HSE06 (partly with r2SCAN force constants) + T-matrix and Boltzmann transport predicts that Fe at an interstitial site (Fe$_\text{i}$) in 4H-SiC in P6$_{3}$mc (4H, charge q = 0, 2S = 2, n$_{def}$ = 1 × 10²⁰ cm⁻³, isotropic average) (remark: the same calculation in r2SCAN missed its lab check; leaves out scattering by the defect's spin or reorientation; from a small supercell, whose images affect the defect strongly) has a phonon thermal conductivity at room temperature with mean free paths limited to 20 nm by boundary scattering of 22.9 W/mK, a phonon thermal conductivity at room temperature with mean free paths limited to 100 nm by boundary scattering of 43.9 W/mK and a phonon thermal conductivity at room temperature with mean free paths limited to 1000 nm by boundary scattering of 70.0 W/mK.